Co2MnSi(110)/FeCo(110) was studied in r2SCAN+rVV10, where its work of separation equals 5.05 J m-2, its smallest cross-interface atomic separation equals 2.42 Å and its Φ(Co2MnSi) − Φ(FeCo) equals -0.26 eV. I4/mmm Sr4As2O(110) on R-3m KHoS2(0001) was studied in r2SCAN+rVV10, where its work of separation equals 0.83 J m-2, its smallest cross-interface atomic separation equals 2.70 Å and its interface dipole potential equals 1.54 eV.